Task: estimate the PBEsol result for the band of the bend of OH bonded to Si (one mode per cell) at the reacting site after the step O-SiMe3* + InMe3 → O-InMe2* + SiMe4 (earlier: SiMe3(NMe2) binds at O-H and loses NMe2 as HNMe2) on α-cristobalite SiO2(101) surface with 4.9 single silanol groups per nm² (cell area 1.6 nm²) (remark: not checked against measurements; another conformer than in r2SCAN+rVV10; the product may have lower forms).
Answer: integrated IR absorption intensity per cell, polarised along the surface normal 40 km/mol